First-principles data

| crystal | case | functional | remark | d$_{TS}$(H–N) of the bond formed in the reaction [Å] | C–H separation at the saddle point for the bond that breaks [Å] | lower bound on the imaginary frequency of the transition state [cm^-1] |
|---|---|---|---|---|---|---|
| bare cubic TaN(100), distorted | reaction Hf(OiPr)4 → C12H27HfO4* + H* (by C-H scission, with the H going to the surface's N; Hf(OiPr)4 = tetraisopropoxohafnium), slab cell with a surface area of 1.54 nm² | r²SCAN+rVV10 | a structure isn't fully relaxed; the ideal slab's distortion is peculiar to this cell | 1.21 | 1.52 | 1014 |